Simulation summary

formula; symmetry; case; method; unit-cell edge length a [Å]; b [Å]; cell parameter along the c axis [Å]; average distance from the dopant site to its 4 nearest neighbors [Å]; per-atom volume change ΔV/V0 [%]
Au3TlO6; No. 12; Pb_Au defect (site 2 of 2), 1 in 9; r2SCAN+rVV10; 10.72; 6.856; 3.916; 2.267; 0.255